{"formula": "N2(ads) on B-precovered Mo(110) with an B areal density of 23.2 × 10^14 cm⁻²", "case": "1.12 nm² cell", "xc": "optB88-vdW//rev-vdW-DF2", "remark": "the same calculation in rev-vdW-DF2 missed its lab check on clean surfaces", "adsorption energy, with more negative values meaning stronger binding [eV]": -0.58, "adsorption energy difference from the bare surface (positive if weaker) [eV]": 0.92}